First-principles data

crystal, symmetry, system, theory, result
lithium metavanadate, #14, -, r2SCAN meta-GGA, electronic permittivity by r2SCAN 3.68
TiGeSi, Cmcm, (010) surface, r2SCAN meta-GGA, work function 4.16 eV